Simulation summary

Ta2Nb3 in Fmmm was studied in PBEsol (remark: without LO-TO splitting), where its highest optical phonon frequency at Γ equals 168 cm-1.

tetragonal Mg-Hf-Ti compound MgHf$_2$Ti in P4/mmm was studied in r2SCAN (remark: without LO-TO splitting), where its highest optical phonon frequency at Γ equals 241 cm-1.

rhombohedral indium gallium aluminum phosphide InGa$_3$AlP$_5$ in R3m was studied in SevenNet-l3i5 (machine-learned potential) (remark: without LO-TO splitting), where its highest optical phonon frequency at Γ equals 398 cm-1.

Within PBEsol, InGaAl4N3P3 in Cm (uniaxial strain ∥ [100]: +3%) (remark: without LO-TO splitting) is found to have a highest optical phonon frequency at Γ of 682 cm-1.

Within PET-MAD-S 1.6+D3(BJ) (machine-learned potential), trigonal TePI in P3m1 (remark: without LO-TO splitting) is found to have a highest optical phonon frequency at Γ of 323 cm-1.

Within r2SCAN, hexagonal Ba-Ag-Sn compound BaAg$_2$Sn$_3$ in P6/mmm (remark: without LO-TO splitting) is found to have a highest optical phonon frequency at Γ of 153 cm-1.

Within PET-OMAD-S (machine-learned potential), hexagonal beryllium monoxide (BeO) in P6$_3$/m (remark: without LO-TO splitting) is found to have a highest optical phonon frequency at Γ of 1039 cm-1. As measured, BeO (bromellite, P63mc) has a highest zone-centre phonon of 1097 cm⁻¹ (Raman).

tetragonal platinous sulfide (PtS) in P4$_2$/mmc (-0.8% (110) biaxial strain) was studied in GFN1-xTB (tight binding) (remark: doubtful: it relaxed to a cell whose proportions differ from the given one's by over 8%; without LO-TO splitting), where its highest optical phonon frequency at Γ equals 376 cm-1.